{"formula": "RuB144O23", "sg": "P3m1", "xc": "r²SCAN", "calculated band gap [eV]": 0.56}
{"formula": "Cs2SnSe2S", "sg": "C2/m", "xc": "HSE06", "calculated band gap [eV]": 3.00}
{"formula": "Mo2Zr9Ba12O36", "sg": "P-3m1", "xc": "HSE06", "calculated band gap [eV]": 3.64}
{"formula": "Cd2S2HBr", "sg": "P21/m", "xc": "HSE06", "calculated band gap [eV]": 2.96}
{"formula": "NiCo2Si", "sg": "I-4m2", "xc": "r²SCAN", "calculated band gap [eV]": 0.00}
{"formula": "ordered SnTe0.125S0.875", "sg": "R3", "xc": "HSE06", "calculated band gap [eV]": 1.24}
{"formula": "ReCu2Cl6", "sg": "P-3", "xc": "r²SCAN", "calculated band gap [eV]": 1.04}
{"formula": "AuLa15O24", "sg": "P-1", "xc": "HSE06", "calculated band gap [eV]": 3.54}
{"formula": "SrLi2O2", "sg": "P-3m1", "xc": "HSE06", "calculated band gap [eV]": 5.81}
{"formula": "Bi8Mo7Se14S12", "sg": "R3", "xc": "G0W0 with spin-orbit coupling", "calculated band gap [eV]": 0.27}
{"formula": "Ga7BN8", "sg": "Cm", "xc": "HSE06", "calculated band gap [eV]": 3.41}
{"formula": "Cd2OSe", "sg": "I-42d", "xc": "HSE06", "calculated band gap [eV]": 0.84}
{"formula": "VNiLiO4", "sg": "Imma", "xc": "HSE06", "calculated band gap [eV]": 4.02}
{"formula": "InTlTeO6", "sg": "Cmmm", "xc": "HSE06", "calculated band gap [eV]": 1.01}
{"formula": "HfGeO4", "sg": "I41/amd", "xc": "G0W0 with spin-orbit coupling", "calculated band gap [eV]": 6.96}
{"formula": "AlZr4C2", "sg": "Cmcm", "xc": "HSE06", "calculated band gap [eV]": 0.00}
{"formula": "Y11ThTa3TcO28", "sg": "P2", "xc": "HSE06", "calculated band gap [eV]": 3.67}
{"formula": "SnTiS2", "sg": "P-3m1", "xc": "r2SCAN+rVV10", "calculated band gap [eV]": 0.00}
{"formula": "NaCr4Tc(CO)20(C2HNF2)3(CN)F2", "sg": "P1", "xc": "r2SCAN+rVV10", "calculated band gap [eV]": 1.96}
{"formula": "Cu4CaO5", "sg": "Pmmn", "xc": "r2SCAN+U+rVV10", "calculated band gap [eV]": 1.60}
{"formula": "LaBa3LiSi2N6", "sg": "Cc", "xc": "r²SCAN", "calculated band gap [eV]": 1.85}
{"formula": "BaSi", "sg": "P212121", "xc": "HSE06", "calculated band gap [eV]": 0.37}
{"formula": "LaInBiN", "sg": "R3m", "xc": "HSE06", "calculated band gap [eV]": 0.92}
{"formula": "Tl3AsTe3", "sg": "P213", "xc": "HSE06", "calculated band gap [eV]": 0.89}